Calculated properties

Within r²SCAN, oxygen vacancy with incorporated selenium near the interface between amorphous Al2O3 and the amorphous InGaZnO4 beneath it (0.6 Å into the amorphous Al2O3 from interface 1) (remark: one site in one model; shallow levels aren't counted; the passivant doesn't stay bonded at the defect; includes a wider rearrangement of the stack; its depth differs with its charge) is found to have a lowest-formation-energy charge state with the Fermi level at the valence band edge of amorphous InGaZnO4 of 4 e and a defect charge state with the Fermi level at the conduction band edge of amorphous InGaZnO4 of 0.00 e.
Within HISS, (W_Ga + H) near the a-SiO2/a-InGaZnO4 interface (model 2) (2.5 Å into the amorphous InGaZnO4 from interface 1) (remark: one site in one model; shallow levels aren't counted; the passivant doesn't stay bonded at the defect; includes a wider rearrangement of the stack; its depth differs with its charge) is found to have a lowest-formation-energy charge state with the Fermi level at the valence band edge of amorphous InGaZnO4 of 4 e and a defect charge state with the Fermi level at the conduction band edge of amorphous InGaZnO4 of 1 e.